First-principles data

We ran hybrid DFT (HSE06) on the (110) surface of PuIn in P4/mmm, No. 123 (thickness t = 6.6 Å) and found that its DOS within ~0.2 eV of E_F is 0.507 states/eV per atom, its spin polarisation in the vicinity of the Fermi level is 52.19 % and its maximum atom-resolved spin moment is 5.336 Bohr magnetons.
When the (001) surface of CaMgIn in Pnma, No. 62 (thickness t = 8.7 Å) is calculated with hybrid DFT (HSE06), the DOS within ~0.2 eV of E_F is 0.741 states/eV per atom.
We ran rVV10 on PtPd2Te3Se3 in R3, No. 146 and found that its DOS within ~0.2 eV of E_F is 0.454 states/eV per atom, its Hill-averaged shear modulus G_H is 24.88 GPa, its Young's modulus (Voigt–Reuss–Hill average) is 65.62 GPa, its elastic stiffness constant C11 is 122.6 GPa, its elastic stiffness constant C12 is 49.64 GPa and its elastic stiffness constant C13 is 40.54 GPa.
We ran DFT (PBEsol) on the (10-10) surface of Nb6FeAs2 in P-62m (12.2 Å film) and found that its DOS within ~0.2 eV of E_F is 0.841 states/eV per atom.
We ran hybrid DFT (HSE06) on MgScZn3 in Cmcm, No. 63 and found that its DOS within ~0.2 eV of E_F is 0.397 states/eV per atom.
When the (100) surface of LaZn3Si in I4mm (8.3 Å film) is calculated with BEEF-vdW, the DOS within ~0.2 eV of E_F is 0.635 states/eV per atom.
When the (010) surface of Ni2SeTe2 in P-1, No. 2 (thickness t = 10.6 Å) is calculated with hybrid DFT (HSE06), the DOS within ~0.2 eV of E_F is 0.439 states/eV per atom.
When the (010) surface of Ge5Si3C2 in Imm2, No. 44 (thickness t = 3.6 Å) is calculated with hybrid DFT (HSE06) (remark: doubtful), the DOS within ~0.2 eV of E_F is 0.212 states/eV per atom.
We ran r²SCAN+rVV10 on CaNiAsN in P4/nmm, No. 129 and found that its DOS within ~0.2 eV of E_F is 0.415 states/eV per atom.
We ran r²SCAN+SOC on the (010) surface of ZrWMoN2 in Cc, No. 9 (thickness t = 7.8 Å) and found that its DOS within ~0.2 eV of E_F is 0.466 states/eV per atom.
We ran r²SCAN+rVV10 on the (001) surface of V in Im-3m (10.4 Å film) (remark: doubtful: a missing or small moment may come from starting with too little spin, or none) and found that its DOS within ~0.2 eV of E_F is 1.276 states/eV per atom.
We ran DFT (LDA) on the (001) surface of FeSi2 in P4/mmm (5.1 Å film) and found that its DOS within ~0.2 eV of E_F is 0.516 states/eV per atom.